r2SCAN + spin-orbit coupling predicts that CrNiPt3 (Cmcm, orthorhombic) has an orbital moments (spins along a, Ni) of -0.018 μB and an orbital moments (spins along c, Ni) of -0.006 μB.
r2SCAN + spin-orbit coupling gives NiPdPt4 (P4/mmm, tetragonal) an orbital moments (spins along c, Ni) of 0.035 μB, an orbital moments (spins along c, Pd) of 0.012 μB, an orbital moments (spins along [110], Ni) of 0.007 μB and an orbital moments (spins along [110], Pd) of -0.010 μB.
r2SCAN + spin-orbit coupling predicts that tetragonal CrB (I41/amd) has an orbital moments (spins along [−0.90 −0.90 1], Cr) of -0.003 μB.
r2SCAN + spin-orbit coupling predicts that HfRhPt6 (P4/mmm, tetragonal) has an orbital moments (spins along c, Rh) of 0.056 μB, an orbital moments (spins along a, Hf) of -0.005 μB and an orbital moments (spins along a, Rh) of 0.106 μB.